Computed values

At the LAK level, MoW2Si6 (space group Fmmm, orthorhombic) (remark: doubtful) shows a density of states within about 0.2 eV of the Fermi energy of 0.063 states/eV per atom.

At the r²SCAN level, RuPd (space group Pm-3m) shows a volume of 14.4 Å^3/atom.

According to r²SCAN, Cr3Ge (space group Pm-3m) has a density of states within about 0.2 eV of the Fermi energy of 1.060 states/eV per atom and an average Fermi velocity of 2.883 10⁵ m/s.

According to mBJ, marcasite-type FeSe2 (space group Pnnm) (+2.4% uniaxial strain along [010]) (remark: doubtful: the k-points may have missed a band edge, or a crossing of bands) has a calculated band gap Eg of 1.09 eV. In experiments on unstrained FeSe2 (Pnnm), the band gap is 0.9 eV.